First-principles data

MACE-MPA-0 (machine-learned potential) gives BaAlBr6 [Fm-3m] a lowest optical-branch frequency at the BZ center (negative for an imaginary mode) of 32.08 1/cm.